crystal & symmetry & method & result \\
\hline
CaLa₄Au₅ & No. 123 & r²SCAN & formation energy -0.8 eV per atom \\
CsLiBeBr₄ & No. 11 & r²SCAN + SOC & valence spin splitting 0.00 meV; valence spin splitting coefficient α 0.00 eV Å; conduction spin splitting 0.00 meV; conduction spin splitting coefficient α 0.00 eV Å \\
BaCu2TiS4 & I222 & r²SCAN shifted to the HSE06 gap & refractive index at long wavelengths 2.55; electronic permittivity 6.50; refractive index at 589 nm 2.87; birefringence at long wavelengths 0.089; birefringence at 589 nm 0.031; onset of direct absorption at 1 per μm 1.73 eV \\
Sr2Ca4Sb3F2 & I4/mmm & r²SCAN+rVV10 & wavelength (dip in reflectance) 420 nm; reflectance (dip in reflectance) 30 % \\
Cs₂Mg₃AcF₁₂ & No. 166 & r²SCAN & states at Fermi level with spin-orbit coupling 0.70 per eV per atom \\
LiBa2Ag3Sb4 & P-4m2 & r²SCAN+rVV10 & interband ε2 (0.5 eV) 24; interband ε2 (0.75 eV) 14; interband ε2 (1 eV) 7.8; interband ε2 (1.25 eV) 5.0; interband ε2 (1.5 eV) 3.9; interband ε2 (2 eV) 7.4 \\
C₆H₄ClNO₃ & No. 14 & r²SCAN+rVV10 & electron mass (at 10° from a) 1.4 m_e; electron mass (at 10° from the normal to the ab plane) 5.2 m_e; electron mass (along b) 6.1 m_e \\
Ta₁₄NbMo & No. 65 & r²SCAN & mean Bader basin volume (Ta) 17.9 Å³; mean Bader basin volume (Nb) 16.6 Å³; mean Bader basin volume (Mo) 18.9 Å³ \\
MgCrF₅ & No. 71 & HSE06 & calculated band gap 5.5 eV \\
CsClO₂ & No. 63 & r²SCAN & nearest neighbours (Cl–O) 1.57 Å; nearest neighbours (Cs–O) 3.13 Å \\
NaYP₄O₁₂ & No. 14 & r²SCAN & volume 13 Å³ per atom \\
Ba7In(BO3)6 & R-3 & r²SCAN & field gradient Vzz (In) 3.53 ×10²¹ V/m²; field gradient's asymmetry (In) 0.00; quadrupole coupling size (In) 66.0 MHz; highest NQR line (In) 11.0 MHz; field gradient Vzz (B) 2.61 ×10²¹ V/m²; field gradient's asymmetry (B) 0.18 \\
CaLaTe2 & P63/mmc & r²SCAN+rVV10 & interband ε2 (3 eV) 5.2; interband ε2 (5 eV) 9.3 \\
RbBa2BiO5 & Immm & r²SCAN & nearest neighbours (Bi–O) 2.11 Å; nearest neighbours (Ba–O) 2.58 Å; nearest neighbours (Rb–O) 3.24 Å \\
Ti₄CuAu & No. 123 & r²SCAN & electrons per atom (filled shells, Ti 3d) 2.9; band centre from the Fermi level (filled shells, Ti 3d) -1.43 eV; electrons per atom (filled shells, Cu 3d) 9.7; band centre from the Fermi level (filled shells, Cu 3d) -3.52 eV; electrons per atom (filled shells, Au 5d) 9.6; band centre from the Fermi level (filled shells, Au 5d) -5.36 eV \\
C₃₂H₂₆CoF₆N₄O₆ & No. 2 & HSE06 & calculated least direct gap 3.10 eV \\